Crystal & Symmetry & Case & observed & Theory & Remark & Result \\
\hline
InP & P42/mnm & (100) surface, 7.2 Å film & InP (F-43m): electron affinity = 4.3 eV ((100) face, cleaned and annealed surface, UV photoemission) & r²SCAN+D3(BJ)-ATM & - & conduction band minimum below the vacuum level 3.87 eV \\
Ta2Sn3SSe9 & P3m1 & neutral Se vacancy (site 2 of 9), 45-atom cell & - & r²SCAN+D3(BJ) & - & mean outward relaxation of the nearest neighbours around the defect 0.407 angstrom; maximum host-atom displacement Δr$_{max}$ 0.446 angstrom \\
Sn$_{4}$GeS$_{5}$Se$_{5}$ & Cm & - & - & r²SCAN+D3(BJ) & - & E$_{f}$ -0.44 eV atom⁻¹ \\
Mg$_{2}$La$_{3}$Cd & Amm2 & - & - & PET-OMat-S (machine-learned potential) & - & Debye temperature from elastic constants 170.4 K \\
Ca$_{2}$NF (calcium nitride fluoride) & Fd$\bar{3}$m & (001) slab, 12.3 Å thick film & - & r2SCAN meta-GGA & - & calculated band-gap energy 1.64 eV \\
Ag$_{4}$Zn$_{4}$AlGa$_{3}$Te$_{12}$ & P1 & - & - & r2SCAN meta-GGA & - & E$_{f}$ -0.41 eV atom⁻¹ \\
NiFe & - & slab cut parallel to the (110) plane, parent-cubic {110} orientation, thickness of about 10 Å, with replacement of the outermost iron by cobalt & - & r2SCAN meta-GGA & - & electron work function 4.25 eV \\
V$_{2}$AlC (vanadium aluminum carbide) & - & slab cut parallel to the (11$\bar{2}$0) plane, thickness: approx. 7 Å, indexing: ordered cell & - & DFT (PBEsol) & - & electron work function 3.75 eV \\
NaMn$_{3}$O$_{6}$ & C2/m & - & - & r²SCAN+rVV10 & doubtful: the run may have ended in a false, metastable or unconverged electronic or spin state & calculated largest eigenvalue gap in the neighborhood of the Fermi level 1.867 eV; calculated energy gap between occupied and unoccupied states 0.000 eV \\
(010) Y$_{6}$BiSe$_{5}$ surface & C2/m & 6.1 Å thick film & - & HISS & - & electron work function 2.69 eV \\
CoSe2 & P-3m1 & sheet, 2 layers & - & DFT-LDA & - & energy of cleavage 0.71 J m-2 \\
Y$_{4}$Rh$_{3}$Pd & P4/mmm & $\mathrm{Ir_{Rh}}$ (site 3 of 3), sublattice concentration 1/12 & - & DFT (PBEsol) & - & ΔE$_{sub}$ -0.03 eV \\
Sn$_{4}$Sb$_{2}$TeSe & Fmm2 & neutral $\mathrm{V_{Sb}}$, calculated in a cell of 32 atoms & - & r2SCAN meta-GGA & - & mean outward relaxation of the nearest neighbours around the defect 0.075 angstrom; maximum host-atom displacement Δr$_{max}$ 0.143 angstrom \\
La$_{2}$Ir$_{4}$Sn$_{3}$Sb & C222 & $\mathrm{Gd_{La}}$, sublattice concentration 1/6 & - & PET-OMat-S (machine-learned potential) & - & ΔE$_{sub}$ 0.48 eV \\
La$_{2}$Sc$_{2}$Sb$_{2}$P & I4/mmm & - & - & DFT (PBEsol) & - & E$_{f}$ -1.14 eV atom⁻¹ \\
Li$_{2}$InGaS$_{4}$ & I$\bar{4}$ & $\mathrm{Pb_{Ga}}$, sublattice concentration 1/4 & - & DFT-LDA & doubtful & net spin magnetization integrated over the cell 0.019 μ_B; maximum local spin moment 0.002 μ_B \\
(100) Ba$_{2}$HfSe$_{4}$ surface & I4/mmm & 12.8 Å thick film & - & BEEF-vdW & - & conduction band minimum below the vacuum level 3.88 eV \\
Cs$_{2}$AsPS$_{6}$ & Imm2 & - & - & DFT (PBEsol) & - & E$_{f}$ -0.62 eV atom⁻¹ \\
PdRh$_{2}$S$_{4}$ & I4$_{1}$/amd & neutral $\mathrm{S_{Rh}}$, calculated in a cell of 28 atoms & - & r²SCAN+rVV10 & - & near-Fermi-level density of states (DOS, window half-width ≈ 0.4 eV) 0.475 states/eV per atom \\
Sn$_{2}$SiGeN$_{4}$ & Cm & - & - & AFQMC & - & cohesive energy of the solid 4.650 eV atom⁻¹ \\
CsLiHgSe2 & C2/m & neutral Se vacancy, 30-atom cell & - & DD-PBE0 & - & calculated largest eigenvalue gap in the neighborhood of the Fermi level 3.050 eV; calculated energy gap between occupied and unoccupied states 3.050 eV \\
ordered ZnS₀.₂₅Se₀.₂₅Te₀.₅ & No. 160 & Al atom occupying a Zn lattice site (next to 3 S and 1 Te), 1 out of 16 & - & DFT-LDA & doubtful: it includes the strain energy of another functional's geometry & ΔE$_{sub}$ 0.68 eV \\
AlIn$_{4}$NAs$_{3}$Sb & Cm & - & - & r2SCAN meta-GGA & - & volume per atom 25.0 Å³ per atom \\
PdSnSe4 & - & neutral Se-on-Sn antisite in a sheet, 36-atom cell & - & rev-vdW-DF2 & - & ionisation energy 5.72 eV \\
Si2SSe3 & Cm & Cl substituting for Se (site 3 of 3), 1 in 18 & - & rVV10 & doubtful: the moment doesn't fit the electron count, so bands are partly filled on this k-mesh & net spin magnetization integrated over the cell 0.777 μ_B; maximum local spin moment 0.095 μ_B \\
HfB (hafnium monoboride) & Cmcm & (001) slab, 6.4 Å thick film & - & HSE06 hybrid DFT & - & near-Fermi-level density of states (DOS, window half-width ≈ 0.2 eV) 0.366 states/eV per atom \\
VFe2Pt3 & P4/mmm & - & - & DFT (PBEsol) & - & volume per atom 13.5 Å³ per atom \\
K$_{3}$InBr$_{4}$ & I4/mmm & - & - & r²SCAN+D3(BJ)-ATM & - & m$_{e}$* 0.41 m_0 \\
BaMgF4 & Cmcm & (010) surface, 21.6 Å film & - & HISS+SOC & - & ionisation energy 10.60 eV \\
(10$\bar{1}$0) HfPo surface & P6$_{3}$/mmc & 12.8 Å thick film & - & r²SCAN+SOC & doubtful: it includes the strain energy of another functional's geometry & surface energy γ -0.13 J m-2 \\
(001) ScIrAl$_{2}$ surface & Cmcm & 7.0 Å thick film & - & r2SCAN meta-GGA & - & average distance from each atom to its closest neighbor 2.514 angstrom; height difference between the highest and lowest nuclei in the film 6.038 angstrom; shortest nearest-neighbor distance 2.426 angstrom \\
La$_{2}$Ni$_{4}$AuSb$_{3}$ & P$\bar{4}$m2 & - & - & DFT (PBEsol) & - & near-Fermi-level density of states (DOS, window half-width ≈ 0.4 eV) 0.589 states/eV per atom \\